crystal  case  functional  remark  thermodynamic charge-state transition energy (-1/-2) from the valence band top of Si<sub>0.75</sub>Ge<sub>0.25</sub> [eV]
a Ge vacancy near the interface of SiO2 on Si0.75Ge0.25(110) strained to Si  2.9 Å into the Si0.75Ge0.25 from interface 1, at a site bonded to 1 Ge + 3 Si  HISS  one site in one model; the same calculation in HSE06 missed its lab check  1.12